Computed values

[HSE06] wurtzite GaN [P6₃mc], N vacancy (V(N)), charge +2, spin 1/2, about C3v symmetry, nucleus: Ga with 3 N at 1.89 to 1.90 Å, with the most spin, mean of 3 alike (remark: this charge is never the stable one): C_Q(⁶⁹Ga) = 84.0 MHz, η = 0.04, site spin magnetisation (Voronoi-cell integration) = 0.164 electrons, integrated s spin density inside the atomic PAW sphere = 0.005 electrons, p contribution to the site's PAW-sphere spin magnetisation = 0.039 electrons, d-orbital spin population in the atom's PAW sphere = 0.007 electrons